Computed values

ErMg [Pm-3m]; DFT (r2SCAN); minimum Er–Mg interatomic distance: 3.26 Å
PdMgGd [P6̄2m, no. 189]; DFT (r2SCAN); minimum Mg–Pd interatomic distance: 2.72 Å; minimum Gd–Pd interatomic distance: 3.04 Å
Ti₂Cr₃O₁₂ [Pbcn, no. 60]; r²SCAN+U; minimum Cr–O interatomic distance: 1.63 Å; minimum Ti–O interatomic distance: 1.80 Å
SnAgRbCl₆ [P3̄1c, no. 163]; r²SCAN+rVV10; minimum Sn–Cl interatomic distance: 2.45 Å; minimum Ag–Cl interatomic distance: 2.73 Å; minimum Rb–Cl interatomic distance: 3.22 Å
Ca4PtAgAu2 [R-3m]; DFT (r2SCAN); minimum Ca–Pt interatomic distance: 2.97 Å; minimum Ca–Au interatomic distance: 3.04 Å; minimum Ca–Ag interatomic distance: 3.15 Å
LaTeI [Pmmn, no. 59]; r²SCAN+rVV10; minimum La–I interatomic distance: 3.19 Å; minimum La–Te interatomic distance: 3.20 Å
AlRu₃Sc₄ [R3̄m, no. 166]; DFT (r2SCAN); minimum Sc–Ru interatomic distance: 2.69 Å; minimum Sc–Al interatomic distance: 2.84 Å
SnAlAg₂Te₄ [I4̄, no. 82]; r²SCAN+rVV10; minimum Al–Te interatomic distance: 2.63 Å; minimum Ag–Te interatomic distance: 2.76 Å; minimum Sn–Te interatomic distance: 2.93 Å
Mg₂BaCsF₇ [P4/mmm, no. 123]; DFT (r2SCAN); minimum Mg–F interatomic distance: 1.85 Å; minimum Ba–F interatomic distance: 2.74 Å; minimum Cs–F interatomic distance: 3.16 Å
Sn₂Ag₂La [P4/nmm, no. 129]; DFT (r2SCAN); minimum Ag–Sn interatomic distance: 2.65 Å; minimum La–Sn interatomic distance: 3.48 Å
Mo₂La₄O₁₁ [P4₂/n, no. 86]; r²SCAN+U; minimum Mo–O interatomic distance: 1.85 Å; minimum La–O interatomic distance: 2.36 Å
LaYCl6 [R-3]; r²SCAN+rVV10; minimum Y–Cl interatomic distance: 2.64 Å; minimum La–Cl interatomic distance: 2.80 Å
yttrium francisite (YCu₃O₈Se₂Cl); DFT (r2SCAN); minimum Se–O interatomic distance: 1.71 Å; minimum Cu–O interatomic distance: 1.89 Å; minimum Y–O interatomic distance: 2.29 Å; minimum Cu–Cl interatomic distance: 3.01 Å
Zn₂PdRh [P4/mmm, no. 123]; DFT (r2SCAN); minimum Pd–Zn interatomic distance: 2.60 Å; minimum Rh–Zn interatomic distance: 2.60 Å
Ga₂InPd₂Sr [P3̄m1, no. 164]; DFT (r2SCAN); minimum Pd–Ga interatomic distance: 2.58 Å; minimum Pd–In interatomic distance: 2.81 Å; minimum Sr–Ga interatomic distance: 3.33 Å
Sn₂Cu₄La₃Ge₂ [Immm, no. 71]; DFT (r2SCAN); shortest Cu–Cu distance: 2.49 Å; minimum Cu–Ge interatomic distance: 2.51 Å; minimum Cu–Sn interatomic distance: 2.75 Å; minimum La–Ge interatomic distance: 3.13 Å; minimum La–Cu interatomic distance: 3.17 Å
FrAsH [C2/m, no. 12]; r²SCAN+rVV10; minimum As–H interatomic distance: 1.54 Å; minimum Fr–H interatomic distance: 3.17 Å
InAg₂LaF₈ [P2/m, no. 10]; DFT (r2SCAN); minimum In–F interatomic distance: 2.17 Å; minimum La–F interatomic distance: 2.38 Å; minimum Ag–F interatomic distance: 2.45 Å
C8H23Cl2N3V [Cc]; r²SCAN+rVV10; minimum N–H interatomic distance: 1.02 Å; minimum H–C interatomic distance: 1.09 Å; minimum N–C interatomic distance: 1.44 Å; minimum N–V interatomic distance: 1.63 Å; minimum V–Cl interatomic distance: 2.35 Å
Li4Sn3Se8 [R-3m]; DFT (r2SCAN); minimum Li–Se interatomic distance: 2.54 Å; shortest Li–Li distance: 2.67 Å; minimum Sn–Se interatomic distance: 2.70 Å
CuNi₂Y [R3̄m, no. 166]; DFT (r2SCAN); minimum Ni–Cu interatomic distance: 2.45 Å; minimum Y–Ni interatomic distance: 2.83 Å; minimum Y–Cu interatomic distance: 2.89 Å
Ba2Pd3PtSb4 [P-4m2]; DFT (r2SCAN); minimum Pd–Sb interatomic distance: 2.72 Å; minimum Pt–Sb interatomic distance: 2.72 Å; minimum Ba–Pd interatomic distance: 3.55 Å
La₅As₄S [Immm, no. 71]; r²SCAN+rVV10; minimum La–As interatomic distance: 3.03 Å; minimum La–S interatomic distance: 3.06 Å
BiNa [P4/mmm, no. 123]; r²SCAN+rVV10; shortest Bi–Bi distance: 3.39 Å; shortest Na–Na distance: 3.39 Å
CuCo₆Sc₁₂ [Im3̄, no. 204]; DFT (r2SCAN); shortest Co–Co distance: 2.14 Å; minimum Sc–Co interatomic distance: 2.47 Å; minimum Sc–Cu interatomic distance: 3.14 Å
CuZrB [Cmcm, no. 63]; DFT (r2SCAN); shortest B–B distance: 1.80 Å; minimum Cu–B interatomic distance: 2.47 Å; minimum Zr–B interatomic distance: 2.49 Å
InZn₄Au₃Ba₂ [P4̄m2, no. 115]; DFT (r2SCAN); minimum Au–Zn interatomic distance: 2.66 Å; minimum Zn–In interatomic distance: 2.74 Å; minimum Ba–Zn interatomic distance: 3.51 Å
InRh₆Hf₅ [Immm, no. 71]; DFT (r2SCAN); minimum Hf–Rh interatomic distance: 2.76 Å; minimum Rh–In interatomic distance: 2.85 Å
NpMnBa₂S₆ [C2/m, no. 12]; DFT (r2SCAN); minimum Mn–S interatomic distance: 2.45 Å; minimum Np–S interatomic distance: 2.55 Å; minimum Ba–S interatomic distance: 3.18 Å
Co₂TiSc [Fm3̄m, no. 225]; DFT (r2SCAN); minimum Sc–Co interatomic distance: 2.65 Å; minimum Ti–Co interatomic distance: 2.65 Å
ScLa₃O [Pm3̄m, no. 221]; r²SCAN+rVV10; minimum La–O interatomic distance: 2.55 Å; minimum La–Sc interatomic distance: 3.61 Å
V₃Fe₂CuO₁₂ [P1̄, no. 2]; r²SCAN+U; minimum V–O interatomic distance: 1.58 Å; minimum Cu–O interatomic distance: 1.78 Å; minimum Fe–O interatomic distance: 1.88 Å